Compound, Symmetry, Case, Theory, Remark, net magnetic moment μ [Bohr magnetons per atom], experimental value
AlFePtRh, No. 47, -, DFT-PBEsol, -, 0.94, -
Ir3Co2Al5, C2/m, -, DFT-PBE, -, 0.04, -
CoCu2Ti, No. 47, "+1.5% strain along [100], no Poisson relaxation", WC, -, 0.09, -
CaO6RuSrZr, No. 47, -, DFT-PBEsol, doubtful, 0.05, -
GaInMn6N2, No. 123, "(001) in-plane biaxial strain of -4.5%, no out-of-plane cell relaxation", DFT-PBEsol, -, 0.61, -
Cr3KO8, No. 12, -, DFT-PBE, -, 0.25, -
Al2GdO6Yb, No. 164, -, DFT-PBEsol, 4f moments left out, 0.70, -
FeSb (iron monoantimonide), No. 194, magnetic moments reversed on every other (10-10) plane, DFT-PBE, -, 0.00, -
Eu2Cu9Co3As7, P-6, -, PBE+U, -, 0.69, -
magnetite (Fe3O4), Fd-3m, +1.2% uniaxial strain along [111], DFT-PBE, not the ground state, 1.94, "unstrained Fe3O4 (magnetite, Fd-3m): saturation moment per atom 0.586 μB (0 K)"
Al2MnNi3, No. 123, -, DFT (LDA), -, 0.68, -
AlNi2O6V, No. 146, -, DFT-PBE, -, 0.40, -